First-principles data

| Formula | Symmetry | System | Method | Remark | Result |
|---|---|---|---|---|---|
| HfZr12Zn3 | P4/mmm | - | SOGGA | - | density of states within about 0.4 eV of the Fermi level 1.061 states/eV per atom |
| SrYMg4Pt2 intermetallic | Pm, monoclinic | - | PBEsol | - | density of states within about 0.4 eV of the Fermi level 0.548 states/eV per atom |
| Ta3NbMn2 intermetallic | P4/mmm, tetragonal | (101) surface plane, 11.7 Å thick film | OFR2 | doubtful: it includes the strain energy of another functional's geometry | surface energy 3.10 J/m² |
| VMo2TaS8 (vanadium molybdenum tantalum sulfide) | Pmm2, orthorhombic | point defect In_Mo (site 2 of 2), 1 of 4 replaced | PBEsol+DMFT | - | largest lasting moment of a d shell in the paramagnet 0.362 μB; largest instantaneous moment of a d shell 1.802 μB |
| ScPdSn | P-62c | - | PBEsol | doubtful | density of states within about 0.4 eV of the Fermi level 0.416 states/eV per atom |
| Y6MnAs2 (yttrium manganese arsenide) | P31m, trigonal | point defect P_As, 1 of 6 replaced | r2SCAN | doubtful | substitution energy 0.15 eV |
| CsGaSe2 (cesium gallium selenide) | C2/c, monoclinic | neutral point defect v_Ga, supercell size: 32 atoms | r2SCAN | - | net spin moment of the cell 1 μB; largest spin moment on one atom 0.248 μB |
| Ta3VW2 intermetallic | P4/mmm, tetragonal | (110) surface plane, 9.0 Å thick film | r2SCAN | - | mean distance to the nearest neighbour 2.692 Å; distance between the film's outermost nuclei 6.733 Å; shortest distance between two atoms 2.640 Å |